4H-silicon carbide (space group P6$_3$mc), S-Si pair (SC–SiC), 4H structure, charge state +2, at the carbon site coordinated by 4 silicon atoms at 1.89 Å
functional: DFT (r2SCAN)
remark: such values missed their lab check
initial-state shift in C 1s core-electron binding energy (ΔCEBE) from its perfect-crystal value, for a single atom 2.8 Å from the defect center: 0.91 eV
C 1s core-electron binding energy shift ΔCEBE referenced to defect-free bulk (initial-state model, mean of 2 atoms at a distance of 3.5 Å from the defect centre): 0.95 eV
C 1s BE(defective) − BE(pristine), initial state only, 2-atom mean for the lower-valued of 2 kinds of site at 4.1 Å from the defect centre: 0.58 eV
C 1s BE(defective) − BE(pristine), initial state only, 4-atom mean for the higher-valued of 2 kinds of site at 4.1 Å from the defect centre: 0.90 eV
initial-state shift in C 1s core-electron binding energy (ΔCEBE) from its perfect-crystal value, for a single atom 4.6 Å from the defect center: 0.73 eV